First-principles data

- FrInTl2 (space group P21/m, #11): r2SCAN meta-GGA formation energy -0.13 eV per atom
- BaF5Rh (space group P212121, #19): r2SCAN shifted to the HSE06 gap onset of direct absorption at 1 per μm 4.16 eV, calculated onset above band gap 0.08 eV, onset of direct absorption at 10 per μm 4.42 eV, direct absorption at 589 nm 0.00 per μm, efficiency of an ideal solar cell 0.5 μm thick by direct absorption 0.0 %
- Ba7In3N2 (space group Cmmm, #65): r2SCAN meta-GGA formation energy -0.56 eV per atom
- B2F10GdH (space group P21/m, #11): r2SCAN meta-GGA gap slope with pressure 103 meV/GPa, calculated gap slope with log volume -4.99 eV, calculated least direct gap slope with log volume -4.99 eV, log moment slope with log volume 0.00, hydrostatic bulk modulus 48.5 GPa
- BaH6NaRh (space group F-43m, #216): r2SCAN meta-GGA shear modulus 15.6 GPa, Young's modulus 40.7 GPa, Poisson ratio 0.30, density 3.81 g/cm³, hydrostatic bulk modulus 34.7 GPa, universal anisotropy index 0.29
- Ba2CaIr3O12 (space group C2/m, #12): r2SCAN meta-GGA magnetic moment 0.28 μB per atom
- C14H12BrClN2O4 (space group P21, #4): r2SCAN+rVV10 field gradient Vzz (Br) 74.3 ×10²¹ V/m², field gradient's asymmetry (Br) 0.06, quadrupole coupling size (Br) 555 MHz, highest NQR line (Br) 277 MHz, field gradient Vzz (Cl) 36.6 ×10²¹ V/m², field gradient's asymmetry (Cl) 0.02
- Ni2RhTe4 (space group P-1, #2): r2SCAN meta-GGA electrons per atom (filled shells, Ni 3d) 8.9, band centre from the Fermi level (filled shells, Ni 3d) -2.03 eV, electrons per atom (filled shells, Rh 4d) 8.3, band centre from the Fermi level (filled shells, Rh 4d) -2.79 eV, electrons per atom (filled shells, Te 5s) 1.8, band centre from the Fermi level (filled shells, Te 5s) -12.03 eV
- SeTeTi (space group C2/m, #12): r2SCAN+rVV10 volume 24.8 Å³ per atom
- GaPt4Sc2Sn (space group Amm2, #38): r2SCAN meta-GGA unscreened plasma energy of free electrons 3.45 eV, least unscreened plasma energy over polarisations 2.62 eV, lowest plasmon 11.98 eV, sunlight absorbed by an opaque piece 47 %, daylight through a 10 nm film 27 %, width of hyperbolic range 0.06 eV
- HfO5Y2 (space group Pnma, #62): r2SCAN meta-GGA gap slope with pressure -3.3 meV/GPa, calculated gap slope with log volume 0.53 eV, calculated least direct gap slope with log volume 0.53 eV, hydrostatic bulk modulus 160 GPa
- MnFeSiO4 (space group Pnma): r2SCAN+U volume 11.4 Å³ per atom